Calculated properties

- antiferrodistortive TiSrO<sub>3</sub>, Ir-on-Ti substitution (Ir<sub>Ti</sub>), charge +2, spin 3/2, about C1 symmetry, nucleus: O with 1 Ir at 1.91 Å, 1 Ti at 2.08 Å and 2 Sr at 2.68 to 2.77 Å, 1.91 Å from the atom with the most spin, mean of 2 alike: r²SCAN on HSE06 geometries (remark: some of the distortion may be the host's own; in a test radical the isotropic part was over 25% off the all-electron value) isotropic hyperfine interaction with the oxygen-17 nucleus -7.21 MHz, ¹⁷O dipolar hyperfine coupling T (A∥ = a<sub>iso</sub> + 2T) 5.14 MHz
- α-quartz GeO<sub>2</sub> (P3<sub>1</sub>21, trigonal), F–Y complex (F<sub>O</sub>–Y<sub>Ge</sub>), charge -1, spin 1/2, about C1 symmetry, nucleus: O with 2 Ge at 1.74 to 1.79 Å, 1.79 Å from the atom with the most spin: DD-PBE0 on HSE06 geometries (remark: this charge is never the stable one) isotropic hyperfine interaction with the oxygen-17 nucleus -93.5 MHz, ¹⁷O dipolar hyperfine coupling T (A∥ = a<sub>iso</sub> + 2T) -24.3 MHz, e²qQ/h for ¹⁷O -6.84 MHz, atomic spin population (Voronoi partitioning) 0.144 electrons
- monoclinic ZrO<sub>2</sub> (P2<sub>1</sub>/c, monoclinic), Nb–F complex (Nb<sub>Zr</sub>–F<sub>i</sub>), charge +1, spin 1/2, about C1 symmetry, nucleus: O with 3 Zr at 2.07 to 2.17 Å and 1 O at 2.25 Å, 2.25 Å from the atom with the most spin: PBEsol on HSE06 geometries (remark: a lower, rearranged state exists) isotropic hyperfine interaction with the oxygen-17 nucleus -35.5 MHz, ¹⁷O dipolar hyperfine coupling T (A∥ = a<sub>iso</sub> + 2T) -35.4 MHz, e²qQ/h for ¹⁷O -3.16 MHz, atomic spin population (Voronoi partitioning) 0.224 electrons
- ZrHfO<sub>4</sub> (Pc, monoclinic), Ga–vacancy complex (Ga<sub>Hf</sub>–v<sub>O</sub>), polar orthorhombic phase, Hf and Zr in alternate (001) planes, charge +2, spin 1/2, on the O site with 2 Hf and 1 Zr at a mean 2.11 Å, about C1 symmetry, nucleus: O with 1 Hf at 2.07 Å, 2 Zr at 2.07 to 2.19 Å and 1 Ga at 2.37 Å, 2.71 Å from the atom with the most spin: HSE06 isotropic hyperfine interaction with the oxygen-17 nucleus -8.56 MHz, ¹⁷O dipolar hyperfine coupling T (A∥ = a<sub>iso</sub> + 2T) -6.01 MHz, e²qQ/h for ¹⁷O -1.56 MHz, η 0.22, atomic spin population (Voronoi partitioning) 0.032 electrons, spin-up minus spin-down s occupation in the atom's PAW sphere 0.001 electrons
- theta-Al<sub>2</sub>O<sub>3</sub>, F–Hf complex (F<sub>O</sub>–Hf<sub>Al</sub>), charge -1, spin 1/2, on the O site with 3 Al at a mean 1.83 Å and the Al site with 6 O at a mean 1.93 Å, about C1 symmetry, nucleus: O with 3 Al at 1.76 to 1.81 Å, 3.26 Å from the atom with the most spin: PBEsol on HSE06 geometries isotropic hyperfine interaction with the oxygen-17 nucleus -43.7 MHz, ¹⁷O dipolar hyperfine coupling T (A∥ = a<sub>iso</sub> + 2T) -6.82 MHz, e²qQ/h for ¹⁷O 3.23 MHz, atomic spin population (Voronoi partitioning) 0.049 electrons
- HfSiO<sub>4</sub> (I4<sub>1</sub>/amd, tetragonal), Ni-on-Hf substitution (Ni<sub>Hf</sub>), charge -1, spin 3/2, about Cs symmetry, nucleus: O with 1 Si at 1.62 Å, 1 Ni at 2.13 Å and 1 Hf at 2.21 Å, 2.13 Å from the atom with the most spin: DD-PBE0 on HSE06 geometries isotropic hyperfine interaction with the oxygen-17 nucleus -18.0 MHz, ¹⁷O dipolar hyperfine coupling T (A∥ = a<sub>iso</sub> + 2T) -3.62 MHz, e²qQ/h for ¹⁷O 3.73 MHz, atomic spin population (Voronoi partitioning) 0.052 electrons
- anatase TiO<sub>2</sub> (I4<sub>1</sub>/amd, tetragonal), Co-on-Ti substitution (Co<sub>Ti</sub>), charge -1, spin 2, about Cs symmetry, nucleus: O with 2 Ti at 1.92 to 1.93 Å and 1 Co at 1.96 Å, 1.96 Å from the atom with the most spin: DD-PBE0 on HSE06 geometries isotropic hyperfine interaction with the oxygen-17 nucleus -14.4 MHz, ¹⁷O dipolar hyperfine coupling T (A∥ = a<sub>iso</sub> + 2T) -3.87 MHz, e²qQ/h for ¹⁷O 1.23 MHz, atomic spin population (Voronoi partitioning) 0.180 electrons
- HfO2 (Pca21), Y on Hf's site next to Zr on Hf's site, charge +1, spin 1, about C1 symmetry, nucleus: O with 2 Hf at 2.02 to 2.12 Å and 1 Y at 2.42 Å, 2.34 Å from the atom with the most spin: DD-PBE0 on HSE06 geometries (remark: the electron may be partly the host's own) isotropic hyperfine interaction with the oxygen-17 nucleus -19.4 MHz, ¹⁷O dipolar hyperfine coupling T (A∥ = a<sub>iso</sub> + 2T) -29.6 MHz, e²qQ/h for ¹⁷O -6.09 MHz, atomic spin population (Voronoi partitioning) 0.372 electrons
- beta-Si<sub>3</sub>N<sub>4</sub>, Hf–O complex (Hf<sub>Si</sub>–O<sub>i</sub>), charge -1, spin 1/2, about C1 symmetry, nucleus: O with 1 Si at 1.79 Å, 1 Hf at 2.04 Å and 1 N at 2.06 Å, part of the defect and with the most spin: r²SCAN on HSE06 geometries (remark: this charge is never the stable one; in a test radical the isotropic part was over 25% off the all-electron value) isotropic hyperfine interaction with the oxygen-17 nucleus -64.2 MHz, ¹⁷O dipolar hyperfine coupling T (A∥ = a<sub>iso</sub> + 2T) -77.2 MHz
- alpha-quartz SiO2 (P3221), Sn on Si's site next to Sn on Si's site, charge -1, spin 1/2, about C1 symmetry, nucleus: O with 1 Si at 1.59 Å and 1 Sn at 1.95 Å, 3.04 Å from the atom with the most spin: HSE06 (remark: a lower, rearranged state exists) isotropic hyperfine interaction with the oxygen-17 nucleus -19.4 MHz, ¹⁷O dipolar hyperfine coupling T (A∥ = a<sub>iso</sub> + 2T) -1.95 MHz, e²qQ/h for ¹⁷O -4.96 MHz, η 0.51, atomic spin population (Voronoi partitioning) 0.013 electrons, spin-up minus spin-down s occupation in the atom's PAW sphere 0.002 electrons
- MgO (Fm-3m, cubic), S-on-O substitution (S<sub>O</sub>), charge +3, spin 1/2, about C1 symmetry, nucleus: O with 6 Mg at 2.08 to 2.17 Å, 3.35 Å from the atom with the most spin: r²SCAN on HSE06 geometries (remark: this charge is never the stable one; in a test radical the isotropic part was over 25% off the all-electron value) isotropic hyperfine interaction with the oxygen-17 nucleus -2.65 MHz, ¹⁷O dipolar hyperfine coupling T (A∥ = a<sub>iso</sub> + 2T) -3.49 MHz
- monoclinic Ga<sub>2</sub>O<sub>3</sub>, Be–S complex (Be<sub>Ga</sub>–S<sub>O</sub>), charge 0, spin 1/2, on the Ga site with 4 O at a mean 1.84 Å and the O site with 3 Ga at a mean 1.91 Å, about Cs symmetry, nucleus: O with 3 Ga at 1.84 to 1.95 Å, 2.89 Å from the atom with the most spin, mean of 2 alike: HSE06 (remark: this charge is never the stable one) isotropic hyperfine interaction with the oxygen-17 nucleus -14.2 MHz, ¹⁷O dipolar hyperfine coupling T (A∥ = a<sub>iso</sub> + 2T) -6.86 MHz, e²qQ/h for ¹⁷O 5.29 MHz, η 0.43, atomic spin population (Voronoi partitioning) 0.040 electrons, spin-up minus spin-down s occupation in the atom's PAW sphere 0.002 electrons
- C-type Y<sub>2</sub>O<sub>3</sub>, Cu-on-Y substitution (Cu<sub>Y</sub>), charge 0, spin 1, on the Y site with 6 O at a mean 2.28 Å, about S6 symmetry, nucleus: O with 1 Cu at 2.13 Å and 3 Y at 2.28 to 2.32 Å, 2.13 Å from the atom with the most spin, mean of 6 alike: DD-PBE0 on HSE06 geometries isotropic hyperfine interaction with the oxygen-17 nucleus -22.5 MHz, ¹⁷O dipolar hyperfine coupling T (A∥ = a<sub>iso</sub> + 2T) -13.7 MHz, e²qQ/h for ¹⁷O -4.86 MHz, atomic spin population (Voronoi partitioning) 0.163 electrons
- wurtzite ZnO, N–Li complex (N<sub>O</sub>–Li<sub>i</sub>), charge +1, spin 1/2, about Cs symmetry, nucleus: O with 4 Zn at 1.94 to 2.01 Å, 3.24 Å from the atom with the most spin, mean of 2 alike: r²SCAN on HSE06 geometries (remark: in a test radical the isotropic part was over 25% off the all-electron value) isotropic hyperfine interaction with the oxygen-17 nucleus -5.59 MHz, ¹⁷O dipolar hyperfine coupling T (A∥ = a<sub>iso</sub> + 2T) -6.62 MHz
- hexagonal La2O3 (P-3m1), Si on La's site next to a vacancy of O, charge +2, spin 1/2, on the O site with 6 La at a mean 2.73 Å, about Cs symmetry, nucleus: O with 1 Si at 1.65 Å and 3 La at 2.65 to 2.84 Å, 5.35 Å from the atom with the most spin, mean of 2 alike: HSE06 isotropic hyperfine interaction with the oxygen-17 nucleus -6.67 MHz, ¹⁷O dipolar hyperfine coupling T (A∥ = a<sub>iso</sub> + 2T) -1.28 MHz, e²qQ/h for ¹⁷O -3.10 MHz, η 0.24, atomic spin population (Voronoi partitioning) 0.041 electrons, spin-up minus spin-down s occupation in the atom's PAW sphere 0.001 electrons
- bixbyite In2O3 (Ia-3), Mo on In's site, charge +2, spin 1/2, on the In site with 6 O at a mean 2.19 Å, about C2 symmetry, nucleus: O with 1 Mo at 1.93 Å and 3 In at 2.29 to 2.36 Å, 1.93 Å from the atom with the most spin, mean of 2 alike: PBEsol on HSE06 geometries isotropic hyperfine interaction with the oxygen-17 nucleus -6.96 MHz, ¹⁷O dipolar hyperfine coupling T (A∥ = a<sub>iso</sub> + 2T) -6.77 MHz, e²qQ/h for ¹⁷O 2.09 MHz, atomic spin population (Voronoi partitioning) 0.047 electrons